DFT results

Formula  Space group  Case  Method  Shear modulus [GPa]  Elastic modulus (E) [GPa]  experiment
Ba2Ru2O7  No. 46  -  r2SCAN meta-GGA  66  171  -
BaEr2NiO5  No. 71  -  r2SCAN+U  81  206  -
V3Al2C  No. 213  -  r2SCAN meta-GGA  131  322  -
NaInO2  No. 166  -  r2SCAN meta-GGA  64  159  -
wurtzite-stannite Cu2CdGeS4  No. 31  -  r2SCAN meta-GGA  30  79  -
Ba2(BO3)Br  No. 164  -  r2SCAN meta-GGA  22  57  -
TaAu4  No. 139  -  r2SCAN meta-GGA  35  98  -
Sc4SiS3  Cmmm  no spin  r2SCAN meta-GGA  65  159  -
Sn4S5  No. 12  -  r2SCAN meta-GGA  12  30  -
Rh4SiAs3  No. 6  -  r2SCAN meta-GGA  77  203  -
La2ZnPdO6  No. 14  -  r2SCAN meta-GGA  60  159  -
NaRh(SO4)2  C2/m  -  r2SCAN+rVV10  37  91  -
ZrTi2H4  No. 88  -  r2SCAN meta-GGA  72  184  -
Ag2ZnMnO4  No. 13  -  r2SCAN+U  40  109  -
Ni3Fe2(SeO3)6·2H2O  P-1  -  r2SCAN+U+rVV10  33  81  -
Cs2LiVO4  No. 36  -  r2SCAN+rVV10  12  34  -
orthorhombic carnegieite NaAlSiO4  -  -  r2SCAN+rVV10  37  93  NaAlSiO4 (nepheline, P63): shear modulus 31.2 GPa (natural mineral, Vishnevya Mts), Young's modulus 77.4 GPa (natural mineral, Vishnevya Mts)
Bi2MgSnO6  No. 146  -  r2SCAN meta-GGA  44  114  -
Cu3Mo2O9  No. 2  -  r2SCAN meta-GGA  25.3  65  -
YMn6Sn6  P6/mmm  -  r2SCAN meta-GGA  47  111  -
Fe14AlGe  No. 221  -  r2SCAN meta-GGA  81  210  -
Janus SnSeS  No. 156  -  r2SCAN+rVV10  21  53  -
TaGaAl2  No. 139  -  r2SCAN meta-GGA  110  264  -
Ca3CoNb2O9  P21/c  -  r2SCAN+U  78  200  -